Calculated properties

When cubic FeIrMgSn (space group F-43m, no. 216) is calculated with MACE-MPA-0 (machine-learned potential), the volume is 15.8 Å³ per atom. We ran DFT-PBEsol on tetragonal AuFePt6 (space group P4/mmm, no. 123) and found that its energy of formation is -0.09 eV per atom. When orthorhombic N2TeZr2 (space group Immm, no. 71) (+3% biaxial (001) strain at constant perpendicular cell length) is calculated with mBJ, the calculated band gap is 0.39 eV. When Ta3Cr2Mo4 (space group P-3m1) is calculated with DFT-HSE06 (remark: doubtful), the density of states within about 0.2 eV of the Fermi level is 0.468 states/eV per atom. When orthorhombic Ag3F7Fe (space group Cmmm, no. 65) is calculated with OFR2, the density of states within about 0.4 eV of the Fermi level is 0.460 states/eV per atom, the spin polarisation near the Fermi level is 42.65 % and the largest spin moment on one atom is 4.085 μB. When monoclinic Gd2O3 (space group C2/m) is calculated with DFT-HSE06, the largest spin moment on one atom is 6.847 μB. When monoclinic AuSbSe (space group C2/m, no. 12) (under 4 GPa) is calculated with DFT-r2SCAN, the density of states within about 0.2 eV of the Fermi level is 0.266 states/eV per atom. We ran DFT-r2SCAN on orthorhombic O8U3 (space group Cmmm, no. 65) and found that its largest spin moment on one atom is 1.040 μB. When LaCrO4 (space group I41/a) (spins ferromagnetic) is calculated with DFT-HSE06, the largest spin moment on one atom is 0.995 μB. We ran DFT-PBEsol on trigonal Cd4S2SeTe (space group P3m1, no. 156) (under uniaxial strain of -3% in the [0001] direction) and found that its volume is 27.3 Å³ per atom. When orthorhombic Co12MoTaTi2 (space group Fmm2, no. 42) is calculated with DFT-PBEsol, the volume is 11.3 Å³ per atom. When tetragonal Fe7Ga (space group I4/mmm, no. 139) is calculated with HSEsol, the density of states within about 0.2 eV of the Fermi level is 0.384 states/eV per atom, the spin polarisation near the Fermi level is -41.36 % and the largest spin moment on one atom is 3.061 μB. We ran DFT (LDA) on cubic Co2NbSn and found that its energy of formation is -0.20 eV per atom. When rhombohedral CHfNV (space group R3m, no. 160) (under uniaxial strain of -1.5% in the [1-100] direction) is calculated with PET-MAD-S 1.6 (machine-learned potential), the energy relative to the unstrained cell is 2.816 meV/atom and the uniaxial stress, positive in tension is -5.785 GPa. When monoclinic In2Se5 (space group Cc, no. 9) is calculated with r²SCAN+D3(BJ), the shortest distance from In to its first shell of neighbours is 2.546 Å and the longest distance from In to its first shell of neighbours is 2.738 Å. We ran DFT-PBEsol on brannerite-type O6V2Zn (ε_biax = -3% in the (010) plane) (remark: doubtful) and found that its mean electron mass is 2.75 electron masses.